DFT results

Within PBEsol, the (001) face of PuPt intermetallic (Cmcm) (t_film = 12.7 Å) is found to have a net magnetization of 2.71 μB/atom.
Within r2SCAN, the K_La defect in LaAuSi (lanthanum gold silicide) (P6̄m2) (on 1 of 8 sublattice sites) is found to have a lattice parameter a of 4.319 Å, a unit-cell parameter c of 4.380 Å, a ⟨dNN⟩ (dopant site, 12-fold coordination) of 3.358 Å and a per-atom volume change ΔV/V0 of 0.849 %.
A neutral Mn-on-Fe antisite in MnFeNi2 (P4/mmm) (32-atom cell, from the pure elements) was studied in r²SCAN+rVV10, where its E_f equals -0.69 eV.
Within PET-MAD-S 1.6 (machine-learned potential), the (110) face of Ti₂PdCu₂ intermetallic (P4/nmm) (t_film = 4.5 Å) is found to have an E_surf of 1.82 J m⁻².
Within r2SCAN, Ta₅MoC₅ (tantalum molybdenum carbide) (P1) is found to have a volume of 11.9 Å³ per atom.
The neutral Ni_Sn defect in UNi₄Sn intermetallic (F4̄3m) (calculated in a cell of 24 atoms) was studied in LDA (remark: doubtful), where its total magnetization of the cell equals 0.021 Bohr magnetons.
Within N12, the Ru_Ir defect in LaIrO₄ (lanthanum iridium oxide) (P2₁/c) (on 1 of 4 sublattice sites) is found to have an average DOS within approximately ±0.4 eV of the Fermi level of 0.631 states/eV per atom, an electron spin polarization in an energy window around EF of 5.43 %, a total magnetization of the cell of 1.318 Bohr magnetons and a maximum local spin moment of 1.210 Bohr magnetons.
Within r²SCAN+SOC, TaRu3 (C2/m) is found to have an average DOS within approximately ±0.4 eV of the Fermi level of 0.992 states/eV per atom.
Within PBEsol, Pd2CoNi3Sn8 (P1) is found to have an incompressibility of 115 GPa.
Within PBEsol, the (101̄0) face of Y₂Ir₃Ga intermetallic (P6₃/mmc) (t_film = 9.5 Å) is found to have a theoretical electronic band gap of 0.00 eV.
Within PBEsol, Pt4Cu3AgBi8 (P-3m1) is found to have an E_form of -0.13 eV atom⁻¹.
Within MACE-MPA-0 (machine-learned potential), TaVW4 (P4/mmm) is found to have a Voigt–Reuss–Hill shear modulus of 107.6 GPa, a VRH-averaged elastic modulus E of 290.3 GPa, an elastic constant C11 of 516.3 GPa, an elastic constant C12 of 211.6 GPa, an elastic constant C13 of 225.3 GPa and an elastic constant C33 of 531.1 GPa.